Within r2SCAN+rVV10, O adsorbed on clean Cu(111), coverage 9.1 nm⁻² (0.66 nm² supercell) (remark: a rebuilt layer, which a real surface needn't reach) is found to have a number of cleaved back bonds in the supercell of 29.